initially clean rutile SnO2(110) slab after H adsorption to 1.6 H per nm², periodic surface cell, 1.29 nm² in area by HSE06//r2SCAN+rVV10 (remark: electrons probably enter the slab's conduction band, so it's sensitive to the cell and method; sensitive to the slab's thickness) => vacuum potential energy step change from the unmodified surface, relative to the deep-slab potential -1.43 eV